DFT results

At the HSE06+D3 level, HfZrSeS5 (Pm) shows a magnetic moment of 0.00 μB per atom. According to r2SCAN, MgWP<sub>2</sub> (P6<sub>3</sub>/mmc) has a magnetic moment of 0.00 μB per atom.